Calculated properties

monoclinic hafnium(IV) oxide, hafnium-site barium next to the copper interstitial (Ba_Hf–Cuᵢ), charge +1, spin 1, about C1 symmetry, nucleus: O with 1 Cu at 1.93 Å and 3 Hf at 2.11 to 2.22 Å, 1.93 Å from the atom with the most spin | PBEsol on HSE06 geometries | ¹⁷O isotropic hyperfine coupling constant -16.8 MHz | anisotropic ¹⁷O hyperfine coupling constant b (A∥ = a + 2b) -9.48 MHz | e²qQ/h for ¹⁷O -3.61 MHz | Voronoi spin population of the atom 0.114 electrons